Computed values

VNi (P4/nmm), (001) surface, 10.8 Å film / MVS / work function 3.77 eV
Nb6Cr7(10-11) surface (No. 166), t_film = 8.3 Å / PBEsol / work function 4.02 eV
AuSb(001) surface (No. 62), t_film = 11.2 Å / PBEsol / work function 4.83 eV
Sc5Cu4Al(110) surface (No. 123), t_film = 9.1 Å / HSE06 / work function 3.70 eV
Co4PdAl5(110) surface (No. 123), t_film = 6.0 Å / PBEsol / work function 4.87 eV
Mg2Rh2Al(100) surface (No. 127), t_film = 6.3 Å / LDA / work function 4.07 eV
Sc6GeSe2S3(010) surface (No. 12), t_film = 16.8 Å / PBEsol / work function 3.15 eV
BaPt3As (Cmcm), (100) surface, 12.7 Å film / HSE06 / work function 3.58 eV
SrLaCo(100) surface (No. 63), t_film = 7.8 Å / HSE06 / work function 2.60 eV
Co2WSi2(100) surface (No. 139), t_film = 7.0 Å / PBEsol / work function 5.03 eV
CsO3 (P21/c), (010) surface, 9.0 Å film / LDA (remark: doubtful: the cell's symmetry or starting geometry may have kept it from a lower structure) / work function 3.92 eV
Sc4NS(010) surface (No. 12), t_film = 6.7 Å / r2SCAN / work function 3.10 eV